V2TiTe6 (space group P-1); r²SCAN+rVV10; Bader volume averaged over Ti sites 10.8 Å³; Bader volume averaged over V sites 11.5 Å³; Bader volume averaged over Te sites 35.0 Å³
TaZrTe4 (space group P-3m1); r²SCAN+rVV10; Zr-4d N(E_F) per eV per Zr atom 0.69; Ta-5d N(E_F) per eV per Ta atom 1.76; Te-5s N(E_F) per eV per Te atom 0.014; Te-5p N(E_F) per eV per Te atom 0.20
Rb2Pd3PtO6 (space group R-3m); DFT-r2SCAN; Bader volume averaged over Rb sites 25.3 Å³; Bader volume averaged over Pd sites 19.5 Å³; Bader volume averaged over Pt sites 12.9 Å³; Bader volume averaged over O sites 12.5 Å³
CeOS (space group P4/nmm); DFT-r2SCAN; Bader volume averaged over Ce sites 16.0 Å³; Bader volume averaged over O sites 10.9 Å³; Bader volume averaged over S sites 23.2 Å³
C3H8N10O4 (space group P-1); r²SCAN+rVV10; elastic constant C24 -3.1 GPa; elastic constant C25 1.9 GPa; elastic constant C26 -4.1 GPa; elastic constant C34 -10.2 GPa; elastic constant C35 5.6 GPa; elastic constant C36 -3.9 GPa
Zr5Ge4 (space group P63/mcm); DFT-r2SCAN; absorption cross section per unit volume of a small sphere in water from 400 to 700 nm 13 μm²/μm³; absorption cross section per unit volume of a small sphere in water from 700 to 1350 nm 4.9 μm²/μm³
ErTlTe2 (space group R-3m); DFT-HSE06 (remark: 4f levels left out); computed energy band gap 1.0 eV
Cs2MgTe2 (space group Ibam); r²SCAN+rVV10 shifted to the HSE06 gap; zero-frequency electronic refractive index 2.07; optical permittivity ε_opt 4.27; index of refraction at 589 nm 2.18; static electronic birefringence 0.046; Δn(589 nm) 0.060; Abbe number V_d 12
Y6GeAs2Te3 (space group C2/m); r²SCAN+rVV10; Y-4d N(E_F) per eV per Y atom 0.55; Ge-4s N(E_F) per eV per Ge atom 0.003; Ge-4p N(E_F) per eV per Ge atom 0.097; As-4s N(E_F) per eV per As atom 0.003; As-4p N(E_F) per eV per As atom 0.059; Te-5s N(E_F) per eV per Te atom 0.003
alpha-Tb2S3; DFT-r2SCAN; electron effective mass for density of states calculations 0.46 m_0; effective density of states for electrons at room temperature 7.8e+18 per cm³; CB1–CB2 separation 0.87 eV; effective hole mass 0.78 m_0; hole density-of-states effective mass 0.85 m_0; valence-band effective DOS at room temperature 2e+19 per cm³
ordered Ta0.5Nb1.5Se (space group C2/m); DFT-r2SCAN; G-modulus 61.9 GPa; Young modulus 161 GPa; negative ratio of transverse to axial strain 0.30; volumetric mass density 9.13 g/cm^3; bulk modulus −V(∂P/∂V) 132 GPa; universal anisotropy index (5G_V/G_R + K_V/K_R − 6) 0.15
Sc2CrFe3 (space group P63/mmc); DFT-r2SCAN; EFG tensor eigenvalue V_zz for Sc -1.33 ×10²¹ V/m²; Sc-site field-gradient asymmetry parameter 0.00; Sc NQCC (absolute value) 7.05 MHz; max. NQR freq. (Sc) 1.51 MHz; EFG tensor eigenvalue V_zz for Cr -5.08 ×10²¹ V/m²; Cr-site field-gradient asymmetry parameter 0.00